{"compound": "Y2GaAlN4", "space_group": "Imma, #74", "system": "Imma order with 62% unlike pairs", "method": "PBEsol", "calculated density [g/cc]": 5.793, "average distance from each atom to its closest neighbor [Å]": 2.199, "a-axis length [Å]": 6.507, "lattice constant b [Å]": 9.047, "length of lattice vector c [Å]": 6.439}
{"compound": "ScBSb2", "space_group": "P3m1, #156", "method": "PBEsol", "calculated density [g/cc]": 5.525, "average distance from each atom to its closest neighbor [Å]": 2.401, "a-axis length [Å]": 3.564, "length of lattice vector c [Å]": 8.179, "mean first-shell distance ⟨R⟩ for the Sb site [Å]": 2.233}
{"compound": "hexagonal close-packed titanium", "method": "PBEsol", "calculated density [g/cc]": 4.763, "average distance from each atom to its closest neighbor [Å]": 2.837, "a-axis length [Å]": 2.900, "length of lattice vector c [Å]": 4.581, "Ti-site bond length averaged over the 12 nearest neighbours [Å]": 2.869, "measured": "density 4508 kg/m³ (hexagonal), a = 2.951, c = 4.679 Å"}
{"compound": "ZrTa", "space_group": "P-3m1, #164", "method": "r2SCAN", "calculated density [g/cc]": 11.01, "average distance from each atom to its closest neighbor [Å]": 3.000, "a-axis length [Å]": 3.000, "length of lattice vector c [Å]": 10.54, "Zr-site bond length averaged over the 12 nearest neighbours [Å]": 3.110}
{"compound": "CsCr2P2", "space_group": "I4/mmm, #139", "method": "PBEsol", "calculated density [g/cc]": 4.458, "average distance from each atom to its closest neighbor [Å]": 2.571, "a-axis length [Å]": 3.973, "length of lattice vector c [Å]": 14.11, "Cr-site bond length averaged over the 4 nearest neighbours [Å]": 2.294}
{"compound": "Co2Pd2Fe", "space_group": "R3m, #160", "method": "PBEsol", "calculated density [g/cc]": 10.30, "average distance from each atom to its closest neighbor [Å]": 2.507, "a-axis length [Å]": 2.619, "length of lattice vector c [Å]": 31.47, "Fe-site bond length averaged over the 12 nearest neighbours [Å]": 2.585}
{"compound": "Ag3CdNiSe4", "space_group": "P-43m, #215", "system": "-0.5% uniaxial strain along [001]", "method": "PBE", "calculated density [g/cc]": 5.899, "average distance from each atom to its closest neighbor [Å]": 2.565, "shortest Se–X distance (X in the first shell) [Å]": 2.498, "d_max from Se to its first coordination shell [Å]": 2.794, "average lateral strain [%]": 0.216}
{"compound": "AlSb2AsTe5", "space_group": "P3m1", "method": "rev-vdW-DF2", "calculated density [g/cc]": 6.141, "average distance from each atom to its closest neighbor [Å]": 2.970, "a-axis length [Å]": 4.248, "length of lattice vector c [Å]": 17.01, "As-site bond length averaged over the 6 nearest neighbours [Å]": 2.972}